Relaxed structures from a DFT study of the reaction Ni(CH2CHCH2)(Cp)* → Ni(CH2CHCH)(Cp)* + H* on Ni-terminated δ-Ni2Si(100) (axes b < a < c) precovered with 7.6 H per nm²

They can include metastable forms and reference structures, such as a clean host or a free molecule. Learned potentials proposed many of the starting structures, and made any amorphous part.

A slab (H8Ni48Si24), relaxed in rev-vdW-DF2 with the first 32 atoms held:
80
Lattice="10.2355 0 0 -0.551 10.2207 0 0 0 22.5" pbc="T T F"
Ni 0.311 1.679 6
Ni 7.85 4.234 6
Ni 5.154 6.789 6
Ni 2.457 9.344 6
Ni 4.737 0.949 6.646
Ni 2.041 3.504 6.646
Ni 9.58 6.059 6.646
Ni 6.883 8.614 6.646
Si 9.008 0.055 6.872
Si 6.311 2.61 6.872
Si 3.615 5.165 6.872
Si 0.918 7.72 6.872
Si 2.542 1.332 7.232
Si -0.155 3.887 7.232
Si 7.384 6.443 7.232
Si 4.687 8.998 7.232
Ni 8.507 2.226 7.459
Ni 5.81 4.782 7.459
Ni 3.114 7.337 7.459
Ni 0.417 9.892 7.459
Ni 6.777 0.401 8.104
Ni 4.081 2.956 8.104
Ni 1.384 5.511 8.104
Ni 8.923 8.067 8.104
Ni 0.762 2.154 8.508
Ni 8.3 4.709 8.508
Ni 5.604 7.264 8.508
Ni 2.907 9.819 8.508
Ni 9.268 0.329 9.154
Ni 6.571 2.884 9.154
Ni 3.874 5.439 9.154
Ni 1.178 7.994 9.154
Si 9.828 6.308 9.234
Si 4.992 1.245 9.351
Si 2.31 3.769 9.43
Si 7.14 8.892 9.416
Si 0.665 10.145 9.73
Si 8.743 2.464 9.791
Si 6.022 5.051 9.777
Si 3.374 7.579 9.765
Ni 4.93 9.288 9.927
Ni 2.783 1.596 9.972
Ni 0.086 4.106 9.952
Ni 7.627 6.707 9.96
Ni 1.872 5.888 10.548
Ni 7.207 0.881 10.553
Ni 4.506 3.47 10.581
Ni 9.354 8.563 10.585
Ni 0.338 1.59 11.036
Ni 7.821 4.262 10.973
Ni 5.307 6.968 10.984
Ni 2.457 9.361 11.043
Ni 9.539 6.001 11.42
Ni 4.709 0.972 11.584
Ni 1.869 3.444 11.739
Ni 7.008 8.599 11.714
Si 0.992 7.707 11.857
Si 9.008 0.061 12.16
Si 6.211 2.606 12.231
Ni 3.207 7.272 12.219
Si 4.658 9.065 12.227
Si 2.506 1.208 12.263
Ni 8.443 2.234 12.28
Si 9.948 3.92 12.287
Ni 5.704 4.86 12.293
Si 3.363 5.016 12.373
H 4.685 6.412 12.437
Si 7.471 6.41 12.354
Ni 0.376 9.807 12.496
Ni 6.759 0.386 12.917
Ni 3.98 2.913 12.943
Ni 1.151 5.68 12.929
Ni 9.276 7.743 13.069
H 2.399 2.769 13.279
H 6.231 9.03 13.253
H 9.101 3.063 13.493
H 6.613 5.428 13.479
H 0.079 6.642 13.781
H -0.319 9.097 13.818
H 8.033 7.069 13.852
